First-principles data

Task: estimate the PBEsol result for AlHf2N(11-20) (space group R-3m) (7.9 Å film).
Answer: surface energy per unit area 2.16 J m⁻²

Task: estimate the r2SCAN result for LaN2V(10-10) (space group P3_121) (11.2 Å film) (remark: doubtful: it includes the strain energy of another functional's geometry).
Answer: surface energy per unit area 1.37 J m⁻²

Task: estimate the OFR2 result for Hf3In2PdPt2Zn(010) (space group Amm2) (19.3 Å film) (remark: doubtful: it includes the strain energy of another functional's geometry).
Answer: surface energy per unit area 1.79 J m⁻²

Q: What does MS-B86bl give for the (110) surface of KAg3Te2 (space group C2/m) (8.6 Å film) (remark: doubtful: it includes the strain energy of another functional's geometry)?
A: The surface energy per unit area is 0.18 J m⁻².

Q: What does HISS give for the (100) surface of LaGe (space group Cmcm) (6.8 Å film) (remark: doubtful: it includes the strain energy of another functional's geometry)?
A: The surface energy per unit area is 1.34 J m⁻².

Q: What does LDA give for the (100) surface of WTiO4 (space group P21212) (9.3 Å film) (remark: doubtful: it includes the strain energy of another functional's geometry)?
A: The surface energy per unit area is 1.62 J m⁻².

Q: What does PBEsol give for AuCuHfTi(110) (space group P4mm) (6.9 Å film)?
A: The surface energy per unit area is 1.86 J m⁻².

Task: estimate the optB88-vdW result for CaPt2Y(110) (space group Fm-3m) (4.9 Å film) (remark: doubtful: it includes the strain energy of another functional's geometry).
Answer: surface energy per unit area 1.14 J m⁻²

Task: estimate the r2SCAN result for the (110) surface of AgCu7 (space group P4/mmm) (3.7 Å film).
Answer: surface energy per unit area 1.56 J m⁻²

Task: estimate the r2SCAN+SOC result for AuPtRhTi(100) (space group I-4m2) (5.9 Å film) (remark: doubtful: it includes the strain energy of another functional's geometry).
Answer: surface energy per unit area 2.22 J m⁻²

Task: estimate the PBEsol result for C3MoNTi3(11-20) (space group R3m) (7.6 Å film).
Answer: surface energy per unit area 3.37 J m⁻²

Task: estimate the HSE06 result for AlCu(010) (space group P2_1/m) (8.0 Å film) (remark: doubtful: it includes the strain energy of another functional's geometry).
Answer: surface energy per unit area 1.28 J m⁻²

Q: What does HSE06 give for CoNi3(10-10) (space group R-3m) (6.4 Å film) (remark: doubtful: it includes the strain energy of another functional's geometry)?
A: The surface energy per unit area is 1.56 J m⁻².

Task: estimate the LDA result for AlPtY4Zn2(11-20) (space group R-3m) (12.4 Å film) (remark: doubtful: it includes the strain energy of another functional's geometry).
Answer: surface energy per unit area 1.41 J m⁻²

Task: estimate the r2SCAN+SOC result for the (110) surface of LaPtAs (space group I41md) (5.9 Å film) (remark: doubtful: it includes the strain energy of another functional's geometry).
Answer: surface energy per unit area 0.96 J m⁻²

Task: estimate the PBEsol result for FeNi6Pt2(001) (space group C2/m) (14.4 Å film).
Answer: surface energy per unit area 2.60 J m⁻²

Q: What does SevenNet-0 (machine-learned potential) give for the (10-11) surface of La4Zn2In (space group R-3m) (8.9 Å film)?
A: The surface energy per unit area is 0.59 J m⁻².

Q: What does r2SCAN give for GaMnNiPd(100) (space group I-4m2) (5.7 Å film)?
A: The surface energy per unit area is 1.66 J m⁻².

Task: estimate the AM05 result for the (001) surface of AgCuF3 (space group Pnma) (5.5 Å film) (remark: doubtful: it includes the strain energy of another functional's geometry).
Answer: surface energy per unit area 0.33 J m⁻²

Q: What does HSE06 give for AgCuInSc(110) (space group F-43m) (6.9 Å film) (remark: doubtful: it includes the strain energy of another functional's geometry)?
A: The surface energy per unit area is 1.23 J m⁻².

Q: What does r2SCAN+rVV10 give for Ca2N2Sr(11-20) (space group P-3m1) (11.8 Å film)?
A: The surface energy per unit area is 1.24 J m⁻².

Q: What does PBEsol give for AuCrTe2(10-10) (space group R-3m) (3.4 Å film)?
A: The surface energy per unit area is 0.57 J m⁻².

Task: estimate the MS0 result for HgSe2TeZn2(11-20) (space group P3m1) (8.4 Å film) (remark: doubtful: it includes the strain energy of another functional's geometry).
Answer: surface energy per unit area 0.22 J m⁻²

Q: What does HSE06 give for MnScSi(100) (space group P4/nmm) (9.4 Å film) (remark: doubtful: it includes the strain energy of another functional's geometry)?
A: The surface energy per unit area is 1.69 J m⁻².